Simulation summary

Crystal & System & Functional & Remark & Result \\
\hline
SiH$_{2}$(ads) → SiH(ads) + H(ads) on TiSi(210) (Si termination, b < c < a setting) & - & optB88-vdW//rev-vdW-DF2 & not checked against measurements & reaction energy relative to isolated adsorbed species, without coadsorbate interactions 0.26 eV \\
initially bare MgO(100), after adsorbing 2.8 HF per nm² & reaction HF(g) → HF(surface, split or whole), 1.41 nm² cell & rev-vdW-DF2//r2SCAN+rVV10 & not checked against measurements; a rebuilt layer, which a real surface needn't reach & integral reaction energy at this coverage, averaged from zero coverage -1.40 eV; interval-averaged reaction energy (coverage from 0.7/nm² to the current coverage) -1.54 eV \\
In-Ga-O in the amorphous phase (In:Ga at. ratio 2:1) & In atom (bonded to 5 O at 2.09 to 2.27 Å), sample 1, generated by quenching, no defect introduced & r2SCAN with semicore states & such values missed their lab check, which had only other elements; a learned potential made the glass & QCC C_Q for In-115 262 MHz \\
NH$_{2}$NH on acac-precovered Ru(0001) (2.5 acac/nm²) & 1.59 nm² cell, acac: acetylacetonate & rev-vdW-DF2 & this method missed its lab check on clean surfaces & formation energy with NH$_{3}$(g) and H$_{2}$(g) as reference states 0.60 eV \\
amorphous In-Ga-Zn oxide (In:Ga:Zn = 1:2:1) & O atom (bonded to 1 In, 1 Ga and 1 Zn; 3.73 Å from the defect) at interstitial H (charge +1; as a hydroxyl; nearest metals Ga at 2.4 Å, Ga at 2.4 Å, Zn at 2.4 Å, Ga at 2.7 Å and Zn at 2.8 Å) & r2SCAN meta-GGA & not checked against measurements; a learned potential made the glass; without the cell's charged background, about 0.2 eV higher per unit of positive charge; with the core hole its sign may differ & O 1s binding energy shift in the initial-state approximation, relative to the O mean in the pristine film 0.07 eV; initial-state O 1s core-level binding energy shift relative to the same atom in the defect-free structure 0.04 eV \\
pseudomorphic Re on V(110) & - & DFT (PBEsol) & the same calculation in r2SCAN+rVV10 missed its lab check on wetting & energy per atom to add ML 1, referenced to strain-free bulk metal (negative if wetting) -0.19 eV; ΔE per atom for adding monolayer 2 from unstrained bulk metal 0.53 eV; ΔE per atom for adding monolayer 3 from unstrained bulk metal 0.32 eV; excess surface energy of the monolayer-covered substrate over the bare substrate, bulk-metal reference -0.49 J m-2; −E$_{ads}$ per atom for the first monolayer, relative to free atoms (positive = bound) 8.98 eV; E$_{buried}$ − E$_{overlayer}$ per film atom, for the first monolayer under the top substrate layer -0.15 eV \\
reaction RhO(MeCp)* → Rh(MeCp)* + O* on Rh(111) & - & harmonic transition-state theory on rev-vdW-DF2 & this method missed its lab check on barriers & decadic logarithm of the forward rate coefficient in s⁻¹ at 200 °C 11.5; decadic logarithm of the forward rate coefficient in s⁻¹ at 300 °C 11.8; decadic logarithm of the forward rate coefficient in s⁻¹ at 400 °C 12.0; log10(k$_{rev}$/s⁻¹) at 300 °C, per site at unit coverages 9.2 \\
OH⁻-mediated Si–Sn bond scission in the SiGeSn model cluster SiH$_{2}$(OH)-SnH$_{3}$ in water & associative attack at 1 molar etchant, with 3 more water molecules included explicitly & ωB97M-V/SMD//B3LYP-D4 & this method missed its lab check & Gibbs energy ΔG of the post-reactive complex relative to the reactants at infinite separation (25 °C) -87.8 kJ/mol \\